Simulation summary

With r2SCAN on HSE06 geometries, we obtain for Ga on Al's site next to Si on Al's site in alpha-Al2O3 [R-3c] (charge 0, spin 1/2, about C3 symmetry, nucleus: O with 4 Al at 1.86 to 2.00 Å, 3.09 Å from the atom with the most spin, mean of 3 alike) (remark: this charge is never the stable one; in a test radical the isotropic part was over 25% off the all-electron value) a ¹⁷O isotropic hyperfine coupling constant of -8.20 MHz and an axial component of the ¹⁷O hyperfine tensor, (A∥ − A$_{iso}$)/2 of -0.69 MHz.
Calculations on the reactant complex of the gas-phase abstraction Ru(CH3)Cp(CO)2 + CH3 → Ru(CH2)Cp(CO)2 + CH4 (2S+1 = 2) with ωB97X-D3(BJ) yield a carbon–hydrogen distance for the bond that the reaction cleaves of 1.10 angstrom, a MBO(C–H) for the bond broken during the reaction of 0.96, a C-H internuclear distance for the bond formed in going from reactants to products of 2.82 angstrom and a MBO(C–H) for the bond formed during the reaction of 0.00.
Calculations on near-interface C_O plus H in an a-HfO$_2$/a-InGa$_3$Zn$_2$O$_8$ stack (in the amorphous InGa$_3$Zn$_2$O$_8$, 6.8 Å away from interface 2) with DFT-HSE06 (remark: one site in one model; includes a wider rearrangement of the stack; not checked against measurements) yield an energy required to remove the H atom to a free neutral atom at fixed defect charge +2 of 1.65 eV, an energy required to remove the H atom to a free neutral atom at fixed defect charge +1 of 4.16 eV, an energy required to remove the H atom to a free neutral atom at fixed defect charge 0 of 3.02 eV and an energy required to remove the H atom to a free neutral atom at fixed defect charge -1 of 4.25 eV.
With RPBE on rescaled r2SCAN geometries, we obtain for the B$_{i}$ defect in hexagonal Ti$_2$AlN [P6$_3$/mmc, #194] (P_B$_2$H$_6$ = P_H$_2$ = 1 bar, solid solution only, compounds not considered) (remark: not checked against measurements) a log10 of the equilibrium concentration of dissolved B in atoms per host atom at 100 °C of -7.6 and a log10 of the equilibrium concentration of dissolved B in atoms per host atom at 400 °C of -2.0.